{"compound": "Al4PbV7C4", "space_group": "Cm", "system": "close dopant pair", "method": "rev-vdW-DF2", "density of states within about 0.4 eV of the Fermi level [states/eV per atom]": 0.524}
{"compound": "InSc2N3", "space_group": "I4/mmm", "method": "HSE06 hybrid DFT", "volume [Å³/atom]": 11.7}